DFT results

crystal & case & functional & remark & result \\
\hline
H-transfer step from adsorbed PH2 to the Rh(111) surface, PH2* → PH* + H* & - & r²SCAN+rVV10//rev-vdW-DF2 & the same calculation in rev-vdW-DF2 missed its lab check; the saddle is mainly another motion than the bond's breaking; the slab's lower magnetic state isn't used & activation energy from the adsorbed reactant 0.05 eV \\
H-transfer step from adsorbed WHCl4 to the W(110) surface, WHCl4* → WCl4* + H* & - & rev-vdW-DF2 & this method missed its lab check & activation energy from the adsorbed reactant 0.44 eV \\
the reaction HCO* → CO* + H* on Si-terminated MnP-type RhSi(011) (axes b < a < c) & - & RPBE//rev-vdW-DF2 & - & activation energy from the adsorbed reactant 0.69 eV \\
reaction Mo(CH2CHCH2)Cp(CO)2* → Mo(CH2CHCH)Cp(CO)2* + H* on Mo(110) precovered with 11.4 H per nm² & periodic surface cell of 1.75 square nanometres & RPBE//rev-vdW-DF2 & an adsorbed state may be short-lived & activation energy from the adsorbed reactant 0.33 eV \\
cleavage of hydrogen from surface-bound CH2C, with CHC and H both staying adsorbed, on RuAl(100) terminated by aluminum & - & r²SCAN+rVV10//rev-vdW-DF2 & the same calculation in rev-vdW-DF2 missed its lab check & activation energy from the adsorbed reactant 1.03 eV \\
Ta(NH2)F5* dissociation into TaF5* + NH2* on the nitrogen-terminated (10-11) surface of ε-TaN & - & RPBE//rev-vdW-DF2 & a bond is so stretched that an adsorbate may be little more than its pieces; the barrier may be far too high, as the path may not begin at the reactant's lowest pose & activation energy from the adsorbed reactant 0.57 eV \\
cleavage of hydrogen from surface-bound Ta(CH3), with Ta(CH2) and H both staying adsorbed, on TaSi2(10-12) terminated by silicon & - & RPBE//rev-vdW-DF2 & the barrier may be too low, as DFT didn't follow the whole path & activation energy from the adsorbed reactant 1.21 eV \\
(CH3)2NNH2* → N(CH3)2* + NH2* on the Mo/N-terminated β-Mo2N(001) surface & - & r²SCAN+rVV10//rev-vdW-DF2 & the same calculation in rev-vdW-DF2 missed its lab check & activation energy from the adsorbed reactant 0.26 eV; energy of the activated complex relative to the reactant in the gas phase -1.76 eV \\